Calculated properties

## BaAuC4 [P6/mmm]
r2SCAN+rVV10 results
net moment: 0.00 μB/atom

## Pt4Te7 [P3m1], (0001) surface, slab: large
the study of adsorption in BEEF-vdW (on RPBE's structures) results
spread of the adsorption energy of OH over BEEF-vdW's ensemble: 0.26 eV
spread of the adsorption energy of OOH over BEEF-vdW's ensemble: 0.37 eV
spread of the adsorption energy of OH less that of OOH over BEEF-vdW's ensemble: 0.18 eV

## CsCuWMo2O10 [P21/m]
r2SCAN+U results
net moment: 0.00 μB/atom

## Ba2TiO4 [P21/c], element: O, temperature: 1200, vacancies: 2
PET-MAD corrected by r2SCAN+U, by classical dynamics results
remark: from simulated cells that differ widely
activation energy of O's diffusion with 2% of its sites empty, in dynamics under a potential corrected by DFT: 0.86 eV

## Mg2Pt13Ag5 [R3m, #160]
DFT (r2SCAN) results
volume: 15.6 Å³/atom

## Nb3Pd2Pt5Au2 [Cm, #8]
DFT (r2SCAN) results
volume: 16.0 Å³/atom

## Bi3ScS6 [R-3], (10-11) surface
r2SCAN+rVV10 results
surface energy: 0.48 J/m2

## Na4(BH4)3Br [P-42m, #111]
r2SCAN+rVV10 results
volume: 10.4 Å³/atom